Calculated properties

C$_{14}$H$_{10}$Cl$_{4}$FeO$_{2}$S$_{7}$ [#2], at 4 GPa
functional: TASK
net magnetization: 0.13 μB per atom

Ca$_{3}$MgMo$_{4}$O$_{16}$ [#5]
functional: HSEsol
calculated E$_{g}$: 4.10 eV